First-principles data

| compound | symmetry | theory | compound formation energy per phosphorus atom in the random phase approximation [eV] |
|---|---|---|---|
| skutterudite NiP₃ | - | derived from the RPA on formation and cohesion (on r²SCAN's orbitals) | -0.35 |
| Mo1 P4 | C2/c | derived from the RPA on formation and cohesion (on r²SCAN's orbitals) | -0.46 |